First-principles data

Calculations on C1 Si4 [I-4m2] with r2SCAN yield a density of states N(E) averaged over approximately E<sub>F</sub> ± 0.2 eV of 0.063 states/eV per atom.
Calculations on Co1 Mn3 Ni4 [P4/mmm] (-1.5% (001) biaxial strain) with r2SCAN yield a density of states N(E) averaged over approximately E<sub>F</sub> ± 0.2 eV of 0.519 states/eV per atom, a spin polarisation of the electronic states near the Fermi level of -42.14 % and a maximum site-projected spin moment of 3.512 Bohr magnetons.
Calculations on Co2 Ni5 Sn1 [I4/mmm] (under an applied pressure of 10 GPa) with HSE06 yield a density of states N(E) averaged over approximately E<sub>F</sub> ± 0.2 eV of 0.350 states/eV per atom, a spin polarisation of the electronic states near the Fermi level of -34.30 % and a maximum site-projected spin moment of 2.224 Bohr magnetons.
With HISS, we obtain for Ge1 Hf2 Pt1 [P2<sub>1</sub>/m] a density of states N(E) averaged over approximately E<sub>F</sub> ± 0.2 eV of 0.388 states/eV per atom.
Calculations on Bi1 Cu1 In1 Ni3 [P-6m2] with r2SCAN yield a density of states N(E) averaged over approximately E<sub>F</sub> ± 0.2 eV of 0.473 states/eV per atom.
With LDA, we obtain for Al2 Au1 Ge1 Sr1 [I4mm] (under an applied pressure of 1 GPa) a density of states N(E) averaged over approximately E<sub>F</sub> ± 0.2 eV of 0.255 states/eV per atom.
Calculations on Co2AgNi5 [P2] with BLYP yield a density of states N(E) averaged over approximately E<sub>F</sub> ± 0.2 eV of 1.246 states/eV per atom, a spin polarisation of the electronic states near the Fermi level of -74.64 % and a maximum site-projected spin moment of 1.685 Bohr magnetons.
With PBEsol, we obtain for Fe1 Ni5 V2 [Cmmm] (keeping the V<sub>2</sub>FePt<sub>5</sub> lattice) (remark: doubtful) a density of states N(E) averaged over approximately E<sub>F</sub> ± 0.2 eV of 1.161 states/eV per atom, a spin polarisation of the electronic states near the Fermi level of -55.20 % and a maximum site-projected spin moment of 2.715 Bohr magnetons.
With BEEF-vdW, we obtain for In2 N1 Zr6 [P4/mmm] (+0.5% axial strain in the [110] direction) a density of states N(E) averaged over approximately E<sub>F</sub> ± 0.2 eV of 1.024 states/eV per atom.
Calculations on Ta5 W3 [Im-3m] with r2SCAN+D3(BJ)+SOC yield a density of states N(E) averaged over approximately E<sub>F</sub> ± 0.2 eV of 0.906 states/eV per atom.
With PBEsol, we obtain for P3 Y2 Zr1 [P-3m1] a density of states N(E) averaged over approximately E<sub>F</sub> ± 0.2 eV of 0.281 states/eV per atom.
With MGGAC, we obtain for ordered FeS<sub>0.25</sub>Te<sub>0.75</sub> [P4mm] (+1.5% (001) biaxial strain) a density of states N(E) averaged over approximately E<sub>F</sub> ± 0.2 eV of 0.796 states/eV per atom, a spin polarisation of the electronic states near the Fermi level of -16.08 % and a maximum site-projected spin moment of 2.826 Bohr magnetons.